* monoclinic NbIrTe4 in P2/m, (10-1) slab: r²SCAN+rVV10 (remark: perhaps lowered by a distortion) surface energy γ 0.27 J m-2
* ZrFe2SiC in Cmcm, (112) surface: DFT-r2SCAN surface energy γ 1.91 J m-2
* cubic Cs2Pb2Te3 in I213, (310) slab: r²SCAN+rVV10 surface energy γ 0.21 J m-2
* Ba2MgAl7 in C222, (311) surface: r²SCAN+rVV10 surface energy γ 0.99 J m-2
* orthorhombic Zr2Ga3 in Fdd2, (011) slab: DFT-r2SCAN surface energy γ 1.84 J m-2
* cubic Th2NiRu in Fm-3m, (311) slab, spin-paired calculation: DFT-r2SCAN surface energy γ 0.97 J m-2
* hexagonal Zr5NiSn3 in P63/mcm, (21-30) slab, spin-paired calculation: DFT-PBEsol surface energy γ 1.70 J m-2
* lithiowodginite (LiTa3O8), (110) slab: DFT-r2SCAN surface energy γ 1.01 J m-2
* tetragonal La3Si in P42/n, (111) slab: DFT-PBEsol surface energy γ 0.97 J m-2
* fresnoite (Ba2TiSi2O8), (001) slab: DFT-r2SCAN (remark: may be polar) surface energy γ 1.13 J m-2
* orthorhombic CdNb2O6 in Pbcn, (010) slab: DFT-r2SCAN surface energy γ 0.90 J m-2
* hexagonal ZrOsGe in P-62m, (10-11) slab: DFT-r2SCAN surface energy γ 2.18 J m-2
* monoclinic Ti4CoN2 in C2/m, (101) slab: r²SCAN+rVV10 surface energy γ 1.74 J m-2
* Sc3MoN4 in C2/m, (101) surface: DFT-r2SCAN surface energy γ 1.50 J m-2
* trigonal SrGaGeH in P3m1, (0001) slab: r²SCAN+rVV10 (remark: may be polar) surface energy γ 0.83 J m-2
* tetragonal RhZn8Si7Sb16 in I-4, (102) slab: DFT-r2SCAN surface energy γ 0.65 J m-2
* Y4ZrN5 in I4/mmm, (110) surface: DFT-r2SCAN surface energy γ 1.16 J m-2
* orthorhombic CsNd2Ag3Te5 in Cmcm, (010) slab: r²SCAN+rVV10 surface energy γ 0.39 J m-2
* rhombohedral HgCdSeS in R3m, (10-14) slab: r²SCAN+rVV10 surface energy γ 0.45 J m-2
* hexagonal Hf5NiSn3 in P63/mcm, (11-22) slab, spin-paired calculation: DFT (LDA) surface energy γ 1.80 J m-2
* orthorhombic HfNb2C3 in Immm, (130) slab: DFT-r2SCAN surface energy γ 1.66 J m-2
* hexagonal CePdAs in P63/mmc, (11-24) slab: DFT-r2SCAN surface energy γ 1.06 J m-2
* tetragonal AgCu2PSe4 in I-42m, (001) slab: DFT-r2SCAN (remark: may be polar) surface energy γ 0.64 J m-2
* triclinic InRe4C14O14I3 in P-1, (1-12) slab: r²SCAN+rVV10 (remark: perhaps lowered by a distortion) surface energy γ 0.07 J m-2
* tetragonal Nb2RuB2 in P4/mnc, (110) slab: DFT-r2SCAN surface energy γ 3.07 J m-2
* cubic Sc4Rh7Ge6 in Im-3m, (111) slab: DFT-r2SCAN surface energy γ 1.67 J m-2
* ZrIn in P4/mmm, (110) surface: r²SCAN+rVV10 surface energy γ 1.53 J m-2
* tetragonal Cu4MnTe4 in I-42m, (114) slab: r²SCAN+rVV10 surface energy γ 0.55 J m-2
* Ti4AlC3 in P63/mmc, (10-10) surface: DFT-PBEsol surface energy γ 2.29 J m-2
* hexagonal LuScO3 in P63cm, (11-20) slab: DFT-r2SCAN surface energy γ 1.17 J m-2
* ZnIn2SnAs4 in I-42m, (103) surface: r²SCAN+rVV10 surface energy γ 0.82 J m-2
* CaCuF4 in I4/mcm, (100) surface: r²SCAN+U+rVV10 surface energy γ 0.78 J m-2